Pb2ScBiO6 (#148)
functional: PBEsol
mean electron mass: 0.54 m_e

Y3Pd2Cd4 (#12)
functional: r²SCAN
volume: 22.9 Å³/atom